{"compound": "Mg(ClO4)2", "space_group": "P-3", "method": "hybrid DFT (HSE06)", "computed direct gap E_g^dir [eV]": 7.80}
{"compound": "CaF6HgPd", "space_group": "R-3", "method": "DFT (r2SCAN)", "max. atomic moment [μB]": 1.41, "spontaneous magnetization [T]": 0.00, "energy of the lowest non-ferromagnetic order relative to the ferromagnetic state [meV per magnetic atom]": -5}